Simulation summary

Calculations on NdCuSe2 (neodymium copper selenide) in P2_1/c with PBE yield a ρ of 6.67 g/cm^3 and a decomposition energy (negative if stable) of -9 meV/atom. With r2SCAN+U, we obtain for Be3CoO4 (beryllium cobalt oxide) in I-42m a ρ of 3.90 g/cm^3 and a decomposition energy (negative if stable) of 104 meV/atom. With r2SCAN, we obtain for BaCo3O6 in Cmcm a ρ of 5.40 g/cm^3, a decomposition energy (negative if stable) of -36 meV/atom, a cohesive energy of the solid of 5.06 eV/atom and a DOS(E_F) of 0.21 per eV per atom. With r2SCAN, we obtain for KTcTlH9 (potassium technetium thallium hydride) in P3m1 a ρ of 3.98 g/cm^3, a decomposition energy (negative if stable) of 91 meV/atom and a cohesive energy of the solid of 2.57 eV/atom. Calculations on Bi2TmO4I in P4/mmm with PBE yield a ρ of 8.65 g/cm^3 and a decomposition energy (negative if stable) of -27 meV/atom. With r2SCAN, we obtain for AuGd3O4F2 in P-1 a ρ of 8.45 g/cm^3 and a cohesive energy of the solid of 6.16 eV/atom. With r2SCAN+rVV10, we obtain for TiTe2O6 in P2_1 a ρ of 5.28 g/cm^3, a decomposition energy (negative if stable) of 28 meV/atom and a cohesive energy of the solid of 4.87 eV/atom. Calculations on Na2KBO3 in Pmmn with PBE yield a ρ of 2.46 g/cm^3, a decomposition energy (negative if stable) of -15 meV/atom and a cohesive energy of the solid of 4.63 eV/atom. Calculations on Fe9Co4Si3 in Fm-3m with r2SCAN yield a ρ of 7.71 g/cm^3 and a DOS(E_F) of 0.49 per eV per atom. With r2SCAN, we obtain for Li2OsNbO6 in Pc a ρ of 6.41 g/cm^3, a decomposition energy (negative if stable) of 15 meV/atom and a cohesive energy of the solid of 5.62 eV/atom. With r2SCAN, we obtain for LaPd6Bi in Fm-3m a ρ of 11.49 g/cm^3, a cohesive energy of the solid of 4.36 eV/atom and a DOS(E_F) of 0.461 per eV per atom. Calculations on Fe2RhP (iron rhodium phosphide) in I-4 with r2SCAN yield a ρ of 8.39 g/cm^3, a cohesive energy of the solid of 4.88 eV/atom and a DOS(E_F) of 0.621 per eV per atom.